{"formula": "a Si dangling bond (backed by three Si) near the interface of HfSiO4 on Si(001)", "case": "0.6 Å into the Si from interface 1, the upper (001) face of Si against HfSiO4, total charge 0, reaction: Si• + HF → Si-F + H", "xc": "r2SCAN+rVV10 + transition-state theory with a kT/h prefactor", "remark": "one path at one site in one model; the released atom ends up bonded, not free; more than one step, with one saddle converged; not checked against measurements", "log10 of the zero-point-corrected forward rate per second (at 125 °C)": -1.0, "log10 of the zero-point-corrected forward rate per second (at 400 °C)": 4.9, "log10 of the zero-point-corrected reverse rate per second (at 125 °C)": 6.2, "log10 of the zero-point-corrected reverse rate per second (at 400 °C)": 9.2}
{"formula": "intermediate in the aqueous cleavage of the Si-Cl bond of Si(SiH3)3-Cl (a cluster model of silicon after a halogen's etch) by water (helped by HF)", "case": "3 further explicit waters, etchant at 1 mol/L, associative path; at this point: adduct", "xc": "B3LYP-D4/C-PCM", "Si-Cl distance (bond to the leaving group) [Å]": 2.544, "Si-O distance (new bond) [Å]": 1.920, "angle between the new bond and the bond to the leaving group [degrees]": 178}
{"formula": "a-InGaZnO₄ at a low density of 4.75 g/cm³", "case": "In atom (bonded to 5 O; 3.89 Å from the defect) at an O vacancy (charge 0; the missing O was bonded to 2 In and 1 Ga; nearest metals In at 1.7 Å, Ga at 1.7 Å, In at 1.8 Å, Zn at 3.4 Å and In at 3.8 Å)", "xc": "HSE06 on r2SCAN geometries", "remark": "such values missed their lab check, which had only other elements; a learned potential made the glass", "quadrupole coupling C_Q of ¹¹⁵In [MHz]": -148}
{"formula": "Ir(111)-(2×2) with 0.25 ML of O in fcc sites", "case": "N atom (bonded to 2 C and Ta; N-C 1.40 to 1.46 Å, N-Ta 2.07 Å; one of 3 alike) of intact adsorbed Ta(NMe2)5, coverage 0.98 per nm²", "xc": "PBEsol ΔSCF on r2SCAN+rVV10 geometries", "remark": "its lab check passed, but had no case like this; at best metastable, as a reacted form is lower", "core-level N 1s binding energy (from the Fermi level, calibrated to one measured line) [eV]": 397.91}